[DFT (LDA)] ordered GaTe0.25Se0.75 in P2/m, monoclinic, freestanding sheet, 1L (remark: doubtful): valence band maximum below the vacuum level = 5.66 eV
[PBE+D3(BJ)] BiSbTe3 in P2/m, sheet, 1 layer: valence band maximum below the vacuum level = 5.10 eV
[DFT-PBE] stishovite (silica), (100) surface, 10.5-Å-thick slab: valence band maximum below the vacuum level = 8.97 eV; vs experiment: SiO2 (amorphous): ionisation energy 9.4 eV
[PBE+rVV10L] CdI2-type tin diselenide, freestanding sheet, 4-layer: valence band maximum below the vacuum level = 5.88 eV
[DFT-r2SCAN] ordered Cd0.5Zn0.5S (11-20) in P3m1, trigonal, 3.9-Å-thick slab: valence band maximum below the vacuum level = 6.51 eV
[r2SCAN+rVV10] ordered Mg0.5Zn0.5O (010) in Pmc2_1, orthorhombic, 22.4-Å-thick slab: valence band maximum below the vacuum level = 5.17 eV
[PBE+D3] CdMg5O6 (100) in C2/m, monoclinic, 9.2-Å-thick slab: valence band maximum below the vacuum level = 4.55 eV
[PBE0@PBE] zinc selenide, (110) slab, thickness t ≈ 8 Å: valence band maximum below the vacuum level = 6.77 eV